DFT results

1. zinc blende mercury(II) selenide: optB88-vdW longitudinal elastic wave velocity 2.80 km/s, shear-wave speed 1.22 km/s, Θ_D 129 K [observed: Debye temperature = 151 K (zincblende, from elastic constants, low-temperature limit)]